Computed values

- rhombohedral GeTe(11-20) on rhombohedral LaAlO3(11-20): r2SCAN+rVV10 with HSE06 band edges valence band step from LaAlO3 to GeTe 3.47 eV, conduction band step from LaAlO3 to GeTe -1.07 eV
- 3R-CuCrO2(1-102) on tetragonal PrOCl(001): r2SCAN+rVV10 with HSE06 band edges (remark: 4f levels left out) valence band step from PrOCl to CuCrO2 2.39 eV, conduction band step from PrOCl to CuCrO2 -0.24 eV
- NbCrN/InAlAs2(001): r²SCAN interfacial energy per unit area (γ_int) 0.45 J/m2
- Ti(0001)–Sc2O3(110) (bixbyite type) interface: r2SCAN+rVV10 with HSE06 band edges electron injection barrier 1.10 eV